compound; space group; system; functional; volume per atom [Å³/atom]
CaSr₂O₃; P3̄m1; -; DFT-LDA; 15.2
LiIr₂Y₂; Immm; -; DFT-LDA; 18.7
Ag₃SbO₄; P4̄3n; -2% uniaxial strain along [110]; BEEF-vdW; 16.5
In₆Au₂CuPd₃; R3̄; -; DFT (PBEsol); 20.3
MoAuAl; I4mm; -; rSCAN; 15.8
MgAgCl3; R-3; -; PET-MAD-S 1.6 (machine-learned potential); 22.3
In₃Sc₂YSe₆; C2/m; -; r2SCAN50; 26.7
YLu2F3Br6; C2/m; -0.5% uniaxial strain along [001]; HSE06+D3(BJ); 27.0